Computed values

Within PBE, HgCdSeTe in Pmm2 is found to have a ΔHf of -0.35 eV atom⁻¹. Within PBEsol, MoSnCaO6 in P312 is found to have a ΔHf of -2.19 eV atom⁻¹. Be2HgCdS4 in P3m1 was studied in PBEsol, where its ΔHf equals -0.62 eV atom⁻¹. TiZrHf2O8 in Cmmm was studied in r2SCAN, where its ΔHf equals -3.70 eV atom⁻¹.